Computed values

[RPBE ΔSCF on r2SCAN+rVV10 geometries] 0.5 ML O(3-fold hollow)/Mo(110)-(2×1), Hf atom (bonded to 10 C and 2 Cl, and to O of the surface) of intact adsorbed HfCp2Cl2, adsorption density 0.89 nm⁻² (remark: its lab check passed, but had no case like this; its calibration, in a metal, may not carry over; less sure for a transition metal in a compound): Hf 4f7/2 binding energy (referenced to the Fermi level, calibrated to one measured line) = 16.66 eV
[r2SCAN ΔSCF on r2SCAN+rVV10 geometries] hydroxylated monoclinic HfO2(001), with 7.6 bridging OH per nm², surface Hf atom (bonded to 6 O, and to N of the adsorbate; 1.1 Å below the adsorbate-free surface's top heavy atom) beside the adsorbed product of the step O-Hf(C5H5)(NMe2)2* + H2O → O-Hf(C5H5)(NMe2)(OH)* + HNMe2 (earlier: HfCp(NMe2)3 binds at O-H and loses NMe2 as HNMe2), coverage 0.95 per nm² (remark: its lab check passed, but had no case like this; its calibration, in a metal, may not carry over; the product may have lower forms; less sure for a transition metal in a compound): Hf 4f7/2 binding energy (referenced to the vacuum level of the adsorbate-free surface, calibrated to one measured line) = 21.53 eV
[PBEsol ΔSCF on r2SCAN+rVV10 geometries] hydroxylated hexagonal La2O3(0001), with 10.0 OH per nm², Hf atom (in C4H13HfN2O; bonded to O and 2 N, and to 3 O of the surface) of the adsorbed product of the step O-Hf(NMe2)3* + H2O → O-Hf(NMe2)2(OH)* + HNMe2 (earlier: Hf(NMe2)4 binds at O-H and loses NMe2 as HNMe2), coverage 0.83 per nm² (remark: its lab check passed, but had no case like this; one of several forms of this termination; the surface is metastable, as it has a lower form; its calibration, in a metal, may not carry over; the product may have lower forms; a little less sure, as it converged slowly; less sure for a transition metal in a compound): Hf 4f7/2 binding energy (referenced to the vacuum level of the adsorbate-free surface, calibrated to one measured line) = 18.57 eV
[RPBE ΔSCF on r2SCAN+rVV10 geometries] bare Pt(111), Hf atom (bonded to 4 Cl, and to 2 Pt of the surface) of intact adsorbed HfCl4, coverage 0.94 per nm² (remark: its lab check passed, but had no case like this; its calibration, in a metal, may not carry over; less sure for a transition metal in a compound): Hf 4f7/2 binding energy (referenced to the Fermi level, calibrated to one measured line) = 15.66 eV
[PBEsol ΔSCF on r2SCAN+rVV10 geometries] hydroxyl-terminated α-Al2O3(0001) at a bridging OH coverage of 15.3 nm⁻², Hf atom (in Cl2Hf; bonded to 2 Cl, and to 3 O of the surface) of the adsorbed product of the step O-H* + O-HfCl3* → (O)2HfCl2* + HCl (earlier: HfCl4 binds at O-H and loses Cl as HCl), adsorption density 0.73 nm⁻² (remark: its lab check passed, but had no case like this; its calibration, in a metal, may not carry over; the product may have lower forms; less sure for a transition metal in a compound): Hf 4f7/2 binding energy (referenced to the vacuum level of the adsorbate-free surface, calibrated to one measured line) = 20.32 eV
[RPBE ΔSCF on r2SCAN+rVV10 geometries] NH/TiN(111) (1 ML, bulk-continuation N sites), Hf atom (bonded to 4 Cl, and to 2 N of the surface) of intact adsorbed HfCl4, adsorption density 1.08 nm⁻² (remark: its lab check passed, but had no case like this; an idealized termination; its calibration, in a metal, may not carry over; less sure for a transition metal in a compound): Hf 4f7/2 binding energy (referenced to the Fermi level, calibrated to one measured line) = 16.37 eV
[r2SCAN ΔSCF on r2SCAN+rVV10 geometries] clean Si0.5Ge0.5(100)-p(2×2) with buckled dimers, Hf atom (bonded to 4 Cl, and to 2 Ge of the surface) of intact adsorbed HfCl4, adsorption density 0.82 nm⁻² (remark: its lab check passed, but had no case like this; one random arrangement of the alloy; its calibration, in a metal, may not carry over; less sure, as electrons probably drifted into a level that the hole pulls down; less sure for a transition metal in a compound): Hf 4f7/2 binding energy (referenced to the vacuum level of the adsorbate-free surface, calibrated to one measured line) = 22.11 eV
[HSE06 ΔSCF on r2SCAN+rVV10 geometries] (0001)-oriented β-Si3N4 with surface concentrations of 6.0 × 10¹⁴ NH2/cm² and 6.0 × 10¹⁴ NH/cm², Hf atom (in a molecule with no bond to the surface; bonded to 4 N) of intact adsorbed Hf(NMe2)4, adsorption density 0.67 nm⁻² (remark: its lab check passed, but had no case like this; its calibration, in a metal, may not carry over; less sure for a transition metal in a compound): Hf 4f7/2 binding energy (referenced to the vacuum level of the adsorbate-free surface, calibrated to one measured line) = 19.60 eV
[r2SCAN ΔSCF on r2SCAN+rVV10 geometries] Ru(0001)-(2×2) with 0.25 ML of O in hcp sites, Hf atom (in C13H17HfO; bonded to O and 10 C, and to O of the surface) of reacted Hf(MeCp)2Me(OMe) (split into C13H17HfO (on O) and CH3 (on Ru)), adsorption density 0.57 nm⁻² (remark: its lab check passed, but had no case like this; its calibration, in a metal, may not carry over; other products may be lower; less sure for a transition metal in a compound): Hf 4f7/2 binding energy (referenced to the Fermi level, calibrated to one measured line) = 16.11 eV
[PBEsol ΔSCF on r2SCAN+rVV10 geometries] (101) surface of α-cristobalite SiO2 with a single-silanol density of 4.9 nm⁻², Hf atom (in C8H19HfN2O2; bonded to 2 N and 2 O, and to 2 O of the surface) of the adsorbed product of the step O-Hf(NEtMe)3* + AcOH → O-Hf(NEtMe)2(OAc)* + HNEtMe (earlier: Hf(NEtMe)4 binds at O-H and loses NEtMe as HNEtMe), adsorption density 0.61 nm⁻² (remark: its lab check passed, but had no case like this; its calibration, in a metal, may not carry over; the product may have lower forms; less sure for a transition metal in a compound): Hf 4f7/2 binding energy (referenced to the vacuum level of the adsorbate-free surface, calibrated to one measured line) = 20.78 eV
[r2SCAN ΔSCF on r2SCAN+rVV10 geometries] OH-terminated m-ZrO2(-111) (4.5 bridging OH nm⁻²), Hf atom (bonded to 6 C and 2 Cl, and to 2 O of the surface) of intact adsorbed HfCp2Cl2, adsorption density 0.75 nm⁻² (remark: its lab check passed, but had no case like this; partly dissociated, with a bond stretched by over 18%; its calibration, in a metal, may not carry over; at best metastable, as a reacted form is lower; a bond of the surface opens; less sure for a transition metal in a compound): Hf 4f7/2 binding energy (referenced to the vacuum level of the adsorbate-free surface, calibrated to one measured line) = 21.24 eV
[PBEsol ΔSCF on r2SCAN+rVV10 geometries] 0.5 ML O(3-fold hollow)/W(110)-(2×1), Hf atom (in Cl3Hf; bonded to 3 Cl, and to 2 O and W of the surface) of the adsorbed product of the step HfCl4 → HfCl3* + Cl*, adsorption density 0.88 nm⁻² (remark: its lab check passed, but had no case like this; its calibration, in a metal, may not carry over; the product may have lower forms; less sure for a transition metal in a compound): Hf 4f7/2 binding energy (referenced to the Fermi level, calibrated to one measured line) = 16.08 eV
[PBEsol ΔSCF on r2SCAN+rVV10 geometries] bare C54-TiSi2(001), Hf atom (in C6H18HfN3; bonded to 3 N, and to 2 Si of the surface) of reacted HfCp(NMe2)3 (split into C6H18HfN3 (on Si and Ti) and C5H5 (on Ti)), coverage 0.64 per nm² (remark: its lab check passed, but had no case like this; the thin slab distorts; the surface is metastable, as it has a lower form; its calibration, in a metal, may not carry over; other products may be lower; less sure for a transition metal in a compound): Hf 4f7/2 binding energy (referenced to the Fermi level, calibrated to one measured line) = 14.67 eV